When Ru4AlGe5 (space group Amm2) is calculated with SCAN (remark: doubtful: it includes the strain energy of another functional's geometry), the mixing enthalpy with respect to I4/mmm Ru2Al3 and I4/mmm Ru2Ge3 is -26.20 meV per atom.